bixbyite In2O3 (Ia-3), nitrogen-tin pair (N(O)–Sn(In)), charge +1, spin 1/2, on the In site with 6 O at a mean 2.18 Å, about C1 symmetry, nucleus: In with 5 O at 2.13 to 2.33 Å and 1 N at 2.22 Å, 2.22 Å from the atom with the most spin by PBEsol on HSE06 geometries (remark: the isotropic part lacks core polarization) => Fermi contact hyperfine parameter a of ¹¹⁵In -136 MHz, ¹¹⁵In dipolar hyperfine coupling T (A∥ = A_iso + 2T) -2.52 MHz